Calculated properties

| formula | symmetry | system | method | calculated band gap Eg [eV] | expt. |
|---|---|---|---|---|---|
| CrRuIrGa | R3m, rhombohedral | - | r²SCAN | 0.00 | - |
| S | C2/c, monoclinic | - | PBEsol0 | 3.84 | S (Fddd): band gap 2.65 eV (298 K) |
| Sc2AlSe | R3m, rhombohedral | in the Sc2InSe lattice | r²SCAN | 0.00 | - |
| Cs2KCoF6 | Fm-3m, cubic | - | PBEsol | 0.00 | - |
| MgBe2Zn2S5 | R3m, rhombohedral | -2% isotropic strain within the (10-10) plane | GAM | 3.36 | - |
| ScTaPt4Ga2 | P-6m2, hexagonal | - | LDA | 0.00 | - |
| WV4 | I4/m, tetragonal | (001) biaxial strain, ε∥ = +2%, ε⊥ = 0 | r²SCAN | 0.00 | - |
| Sn3As4 | P-43m, cubic | P = 3 GPa | PBEsol | 0.29 | - |